Neutral calcium on the strontium site in trigonal Sr2CaO3 (No. 164) (-2.4% biaxial strain in the (0001) plane (cubic {111}), 24-atom supercell, referenced to the pure elements) was studied in MACE-MPA-0 (machine-learned potential), where its ΔEf equals -0.46 eV.
A lanthanum substitutional on calcium in 6R-calcium disilicide (substituted fraction x = 1/8) was studied in PBE+D3(BJ) (remark: doubtful: it includes the strain energy of another functional's geometry), where its ΔE_sub equals -0.29 eV.
rhombohedral Mg8As4BrCl3 (No. 166) was studied in GGA-PBE (remark: doubtful: the cell and its end members may not have kept one structure), where its Mg2AsBr–Mg2AsCl mixing energy (R-3m endmembers as reference) equals 2.057 meV atom⁻¹.
Within RPBE, the (11-20) facet of hexagonal molybdenum monophosphide (9.7-Å-thick slab) (remark: doubtful: it includes the strain energy of another functional's geometry) is found to have a surface formation energy of 2.19 J m⁻².